Compound  Space group  System  Functional  Electron affinity [eV]
HZO(0 1 0) slab  P21/m  3.6 Å slab  PBE0@PBE  1.47
Cd3SSeTe  P3m1  (11-20) surface, 6.6 Å film  PBE+D3(BJ)  4.04
AlB3N4  -  atomically thin sheet  TPSS  1.31
MgIn2HfO6(11-20) slab  P-3m1  3.5 Å slab  PBEsol  4.11
ZnPS3  C2/m  atomically thin sheet, number of layers: 2  BLYP+D3  3.46
KCuS2(1 0 0) slab  Cmcm  10.8 Å slab  PBEsol  4.28
Si2CGe  P3m1  (11-20) surface, 3.4 Å film  r2SCAN  4.52
zinc silicon nitride(11-20) slab  P3m1  6.1 Å slab  HSE06@PBE  3.63
lanthanum oxyselenide(11-20) slab  P-3m1  8.1 Å slab  HSE06@PBE  1.38
NaLiY2Se4(0 1 0) slab  C2/m  6.1 Å slab  vdW-DF2  3.24
PbCdSeTe(11-20) slab  R3m  8.5 Å slab  PBE  3.86
rutile GeO2  P42/mnm  (100) surface, 4.4 Å film  HSE06@PBE  5.63